DFT results

[PBE] SrCaSTe [R3m, #160]: cell volume per atom = 30.1 Å³ per atom